We ran DFT (r2SCAN) on hexagonal RbCdI$_{3}$ (P6$_{3}$mc) (remark: doubtful) and found that its harmonic mean of the directional hole effective masses is 0.758 m₀.
When trigonal Ga$_{2}$AlN$_{3}$ (P3m1) (under uniaxial strain of -3% in the [11$\bar{2}$0] direction, other dimensions fixed) is calculated with DFT-PBEsol, the harmonic mean of the directional hole effective masses is 0.608 m₀, the E$_{strain}$ is 11.79 meV per atom and the stress along the uniaxial loading direction (positive for tension) is -11.44 GPa.
When orthorhombic SrPbHf$_{2}$O$_{6}$ (Pmm2) is calculated with DFT-PBE (remark: doubtful), the harmonic mean of the directional hole effective masses is 1.737 m₀.
When Mg3Zn5S8 (Pm) (-2% biaxial strain in the (100) plane) is calculated with DFT (r2SCAN), the harmonic mean of the directional hole effective masses is 0.545 m₀, the E$_{strain}$ is 6.440 meV per atom and the average in-plane normal stress (+ tensile, − compressive) is -2.421 GPa.
We ran DFT-PBEsol on rhombohedral ordered Sc$_{0.6}$In$_{0.4}$N (R$\bar{3}$m) (biaxially strained by -1.6% in the (0001) plane) (remark: doubtful: the differences between the cells may be largely numerical noise or rounding) and found that its harmonic mean of the directional hole effective masses is 0.396 m₀.
When orthorhombic AuSi$_{2}$N$_{3}$ (Cmc2$_{1}$) (biaxially strained by -1.2% in the (100) plane) is calculated with DFT (r2SCAN) (remark: doubtful), the harmonic mean of the directional hole effective masses is 1.762 m₀.
When cubic La$_{2}$Si$_{2}$O$_{7}$ (Fd$\bar{3}$m) is calculated with DFT-PBEsol (remark: doubtful), the harmonic mean of the directional hole effective masses is 0.797 m₀.
When N-phase NaNbO$_{3}$ is calculated with DFT-PBE (remark: doubtful), the harmonic mean of the directional hole effective masses is 2.896 m₀.